Calculated properties

interstitial oxygen close to the interface of amorphous Al2O3 with the (001) face of In2O3 in the bixbyite structure, 0.0 Å into the amorphous Al2O3 from interface 2, bonded to 1 Al + 1 In + 1 O at charge +2, bonded to 4 In at charge -2; HISS (remark: one site in one model; a metastable level in HSE06; not converged with the cell's size; the same calculation in HSE06 missed its lab check); ε(+2/+1) above E_V of bixbyite In2O3: 2.27 eV